First-principles data

When In_Pd in PdF2 in Pa-3, no. 205 (site fraction 1/8) is calculated with rMS-RPBEl, the density of states within about 0.4 eV of the Fermi energy is 0.606 states/eV per atom.
We ran mTASK on Ta3W in P4/mmm, no. 123 and found that its density of states within about 0.4 eV of the Fermi energy is 0.975 states/eV per atom.
When YPdGa2Al4 in P4/mmm, no. 123 is calculated with DFT-r2SCAN, the density of states within about 0.4 eV of the Fermi energy is 0.197 states/eV per atom.
When a neutral Al-on-Zr antisite in Zr2AlN in R-3m (52-atom cell) is calculated with v2-sregTM, the density of states within about 0.4 eV of the Fermi energy is 0.393 states/eV per atom.
When vanadium replacing Ti (site 3 of 4) in HfZr3Ti4N8 in R3m, no. 160 (with 8.33% vanadium) is calculated with r²SCAN+D3(BJ)-ATM+SOC, the density of states within about 0.4 eV of the Fermi energy is 0.380 states/eV per atom.
We ran TM on Mn_Al (6-fold site) in δ-Al3Ni2 in P-3m1, no. 164 (site fraction 1/18) and found that its density of states within about 0.4 eV of the Fermi energy is 0.339 states/eV per atom, its DOS spin polarization near E_F is 2.63 %, its net spin magnetic moment per cell is 4.322 μB and its maximum site-projected spin moment is 3.589 μB.
When P_C (site 4 of 4) in Ta4V3C7 in R-3m, no. 166 (with 14.3% phosphorus) is calculated with DFT-r2SCAN, the density of states within about 0.4 eV of the Fermi energy is 0.484 states/eV per atom.
When Va_Pt[0] (site 2 of 3) in ZrPt5Zn4 in P4/mmm, no. 123 (simulation box of 40 atoms) is calculated with r²SCAN+rVV10+SOC, the density of states within about 0.4 eV of the Fermi energy is 0.358 states/eV per atom.
We ran mBEEF on Va_In[0] in MgCuIn4 in I4/mcm, no. 140 (simulation box of 24 atoms) and found that its density of states within about 0.4 eV of the Fermi energy is 0.355 states/eV per atom.
We ran DFT-r2SCAN on PtPb2 in I4/mcm, no. 140 and found that its density of states within about 0.4 eV of the Fermi energy is 0.471 states/eV per atom.
We ran DFT-PBEsol on La_Y (next to 8 Mg and 6 Y) in SrMg5Y4 in P4/mmm, no. 123 (site fraction 1/16) and found that its density of states within about 0.4 eV of the Fermi energy is 1.005 states/eV per atom.
When Va_O[0] in Lu5Sn3O in Fmmm, no. 69 (simulation box of 36 atoms) is calculated with HSE03, the density of states within about 0.4 eV of the Fermi energy is 0.507 states/eV per atom.
When Nb_Sc in Sc2CoAl8 in P4/mmm, no. 123 (site fraction 1/8) is calculated with N12, the density of states within about 0.4 eV of the Fermi energy is 0.352 states/eV per atom.
We ran DFT-PBEsol on Y2Co12P7 in P-6, no. 174 and found that its density of states within about 0.4 eV of the Fermi energy is 0.701 states/eV per atom, its DOS spin polarization near E_F is -7.56 % and its maximum site-projected spin moment is 0.703 μB.
When TiV2N in P4/nmm, no. 129 is calculated with vdW-DF-cx, the density of states within about 0.4 eV of the Fermi energy is 0.827 states/eV per atom.
When C_i[0] in LaAlGe in P-6m2, no. 187 (simulation box of 24 atoms) is calculated with rev-vdW-DF2, the density of states within about 0.4 eV of the Fermi energy is 0.332 states/eV per atom.
When Nb4TaIr11 in Amm2, no. 38 (near configuration) is calculated with mBEEF, the density of states within about 0.4 eV of the Fermi energy is 0.508 states/eV per atom.
When Va_C[0] (site 1 of 4) in SnSi5C4Ge2 in Pmm2, no. 25 (simulation box of 48 atoms) is calculated with DFT-PBEsol, the density of states within about 0.4 eV of the Fermi energy is 0.113 states/eV per atom.
When Ag_Au (8-fold site) in Ba3LaAu4 in P4/mmm, no. 123 (site fraction 1/16) is calculated with DFT-HSE06, the density of states within about 0.4 eV of the Fermi energy is 0.666 states/eV per atom.
We ran HSEsol on Hf2TiInC in P2/m, no. 10 and found that its density of states within about 0.4 eV of the Fermi energy is 0.490 states/eV per atom.
We ran vdW-DF3-opt1 on Fe_Co in NbIr2Co in P4/mmm, no. 123 (site fraction 1/8) and found that its density of states within about 0.4 eV of the Fermi energy is 0.674 states/eV per atom.
When Nb substituting for Ta in Ta2PdSe6 in C2/m (1 in 6) is calculated with HSEsol, the density of states within about 0.4 eV of the Fermi energy is 0.112 states/eV per atom.
We ran DFT-HSE06 on C_N[0] in TiHf2C2N in P3m1, no. 156 (simulation box of 24 atoms) and found that its density of states within about 0.4 eV of the Fermi energy is 0.150 states/eV per atom.
We ran DFT-r2SCAN on Mg3Ag4Al in R-3m, no. 166 and found that its density of states within about 0.4 eV of the Fermi energy is 0.251 states/eV per atom.
We ran WC on MoP in P3m1 and found that its density of states within about 0.4 eV of the Fermi energy is 0.423 states/eV per atom.
When Va_Co[0] (next to 3 Ag, 6 Co and 3 Cu) in Co2Ag2Cu in R3m, no. 160 (simulation box of 35 atoms) is calculated with DFT-r2SCAN, the density of states within about 0.4 eV of the Fermi energy is 0.502 states/eV per atom, the DOS spin polarization near E_F is -47.47 %, the net spin magnetic moment per cell is 24.43 μB and the maximum site-projected spin moment is 2.012 μB.
When BaCaPb4 in Pnma, no. 62 is calculated with DFT-r2SCAN, the density of states within about 0.4 eV of the Fermi energy is 0.461 states/eV per atom.
We ran AM05 on Nb3MoN4 in P-6m2, no. 187 and found that its density of states within about 0.4 eV of the Fermi energy is 0.341 states/eV per atom.
We ran DFT-PBEsol on Co3Ga in Fm-3m and found that its density of states within about 0.4 eV of the Fermi energy is 1.210 states/eV per atom, its DOS spin polarization near E_F is -64.88 % and its maximum site-projected spin moment is 1.677 μB.
When Al_Y[0] (next to 16 Al) in Y2CuAl7 in P4mm, no. 99 (simulation box of 30 atoms) is calculated with vdW-DF-cx, the density of states within about 0.4 eV of the Fermi energy is 0.355 states/eV per atom.
When Au substituting for Si in A15 Mo3Si in Pm-3n (1 in 8) is calculated with HLE17, the density of states within about 0.4 eV of the Fermi energy is 0.529 states/eV per atom.
When S_Mo[0] (site 2 of 3) in TiMo3S5Se3 in Cm, no. 8 (simulation box of 24 atoms) is calculated with HSE06+D3(BJ), the density of states within about 0.4 eV of the Fermi energy is 0.194 states/eV per atom.